ScAlN2, (001) slab, about 8 Å thick ({100} on the underlying cubic axes), with In for the outermost Sc
functional: PBEsol
ionisation energy: 3.24 eV

NbAu4 [I4/m], (110) surface plane, 9.0 Å film
functional: PBEsol
vacuum work function: 5.18 eV

Sc2ZnAl2 [P4/mbm]
functional: HSE06
computed E_gap: 0.00 eV

Na2AcBiSe4 [P2/m], Ba-for-Ac substitution (Ba_Ac), 1 in 4
functional: HSE06
remark: doubtful: it includes the strain energy of another functional's geometry
energy of substitution: 2.57 eV